monoclinic Ba2CeCu2Se5 (space group C2/m); r2SCAN+rVV10; average Bader charge of Ba 1.44 e; average Bader charge of Ce 1.80 e; average Bader charge of Cu 0.36 e; average Bader charge of Se -1.08 e
trigonal BiFeIO6 (space group P-31c); r²SCAN; average Bader charge of Bi 2.09 e; average Bader charge of Fe 1.80 e; average Bader charge of I 3.11 e; average Bader charge of O -1.17 e
perovskite KVF3 (space group Pm-3m); r2SCAN+U; average Bader charge of K 0.90 e; average Bader charge of V 1.61 e; average Bader charge of F -0.84 e
trigonal LiBaCeBr6 (space group P-31c); r2SCAN+U; average Bader charge of Li 0.92 e; average Bader charge of Ba 1.61 e; average Bader charge of Ce 2.01 e; average Bader charge of Br -0.76 e
Rb3Nb3O6(BO3)2 (space group P31m); r²SCAN; average Bader charge of Rb 0.87 e; average Bader charge of Nb 2.90 e; average Bader charge of B 2.41 e; average Bader charge of O -1.34 e
cubic La4MgFe (space group F-43m); r²SCAN; average Bader charge of La 0.56 e; average Bader charge of Mg -0.62 e; average Bader charge of Fe -1.55 e
monoclinic La6IrPt2N (space group P21/c); r²SCAN; average Bader charge of La 1.31 e; average Bader charge of Ir -1.89 e; average Bader charge of Pt -2.09 e; average Bader charge of N -1.82 e
tetragonal Y2Pt4Al3Si (space group P-4m2); r²SCAN; average Bader charge of Y 1.81 e; average Bader charge of Pt -2.49 e; average Bader charge of Al 1.92 e; average Bader charge of Si 0.58 e
CdOsBr6 (space group C2/m); r2SCAN+rVV10; average Bader charge of Cd 1.04 e; average Bader charge of Os 1.13 e; average Bader charge of Br -0.36 e
orthorhombic AuHfN (space group Pmmn); r²SCAN; average Bader charge of Au -0.60 e; average Bader charge of Hf 2.33 e; average Bader charge of N -1.73 e
Au3Sb2 (space group Ibam); r²SCAN; average Bader charge of Au -0.38 e; average Bader charge of Sb 0.58 e
monoclinic Na2ZnMn2O6 (space group C2/m); r2SCAN+U; average Bader charge of Na 0.88 e; average Bader charge of Zn 1.34 e; average Bader charge of Mn 1.98 e; average Bader charge of O -1.18 e